Calculated properties

| formula | case | method | remark | atomic charge of Zr from Bader analysis [e] | Q_Bader(ligands, total) [e] | Δz(Zr), outward positive [Å] | smallest bond length linking the zirconium atom to the surface [Å] | number of bonds still linking the Zr atom to the surface |
|---|---|---|---|---|---|---|---|---|
| ZrF4(100) in the β phase | top Zr atom (originally bonded to 6 F) carrying 1 C2H5 (the surface has 1 F fewer), 1.54 nm² cell | r²SCAN+rVV10 | - | 2.65 | -0.32 | 0.01 | 2.03 | 5 |
| ZrF4(100) in the β phase | top Zr atom (originally bonded to 6 F) carrying 3 OiPr (the surface has 3 F fewer), 1.54 nm² cell | r²SCAN+rVV10 | a state may be metastable | 2.72 | -1.67 | 0.19 | 2.21 | 4 |